r2SCAN run on BeAl2Te3Se [P1], +1.5% uniaxial strain along [100] finished: longest Te–neighbour distance in the first coordination sphere = 2.649 Å, mean ε_trans = -0.461 %
r2SCAN run on Cu2HgGeS2Te2 [No. 5], (010) in-plane biaxial strain of -1% finished: longest Te–neighbour distance in the first coordination sphere = 2.796 Å, out-of-plane strain normal to (010) = 1.233 %